{"compound": "gaseous Ir(NH2)2F4", "method": "ωB97M-V//ωB97X-D3(BJ)", "remark": "the doublet is spin-contaminated, so the true gap may be twice this; strong spin-orbit coupling is left out", "doublet–quartet gap, E_doublet − E_quartet [kJ/mol]": 33.3}
{"compound": "gaseous Ru(CH3CH2O)F4", "method": "PW6B95-D3(BJ)//ωB97X-D3(BJ)", "doublet–quartet gap, E_doublet − E_quartet [kJ/mol]": 36.0}